{"formula": "interstitial Mn in amorphous Si3N4", "case": "net charge +1, mean of the cells", "xc": "DFT-r2SCAN", "remark": "a learned potential made the glass; the guest binds to a flaw of the glass in some cells", "Bader charge of Mn (at the start of migration) [e]": 1.29, "net spin moment (at the start of migration) [μB]": 4, "distance from Mn to its nearest atom (at the start of migration) [Å]": 2.03, "strain energy of the glass (at the start of migration) [eV]": 2.57}
{"formula": "orthorhombic TiSi", "sg": "Pnma", "case": "diffusion of interstitial Mn, b < c < a", "xc": "DFT-r2SCAN", "Bader charge of Mn (in the lowest state) [e]": -0.74, "magnetic moment of Mn (in the lowest state) [μB]": 0, "relaxation volume (in the lowest state) [Å³]": 15.1, "shortest Mn-Ti distance (in the lowest state) [Å]": 2.26, "shortest Mn-Si distance (in the lowest state) [Å]": 2.28}